First-principles data

amorphous In-Ga-Zn-O (In:Ga:Zn = 2:1:3), In atom (neighbours O at 2.09, 2.12, 2.17 and 2.19 Å; H at 1.80 Å; nearest metal In at 3.29 Å; 1.8 Å from the defect) at an O vacancy holding one H (charge -1; as H on metal; the missing O was bonded to 3 In and 1 Zn; nearest metals In at 2.0 Å, Zn at 2.4 Å, In at 2.4 Å, In at 2.5 Å and Zn at 2.9 Å) | HSE06 on r2SCAN geometries (remark: such values missed their lab check, which had only other elements; a learned potential made the glass; metals trap two of the electrons, and in HSE06 such forms are almost never as stable as charge +1; includes a lasting rearrangement of the glass) | quadrupole coupling C_Q of ¹¹⁵In -338 MHz | field-gradient asymmetry η 0.63